DFT results

Task: estimate the rev-vdW-DF2 result for RuO3(OH)* → RuO3* + OH* on Ru(10-15).
Answer: Ru-O separation at the saddle point for the dissociating bond 2.69 angstrom, magnitude of the imaginary vibrational wavenumber at the saddle point, slab kept rigid 177 cm-1, net atomic Bader charges summed over the adsorbate in the transition state -1.96 e and zero-point energy correction to the forward activation energy -0.04 eV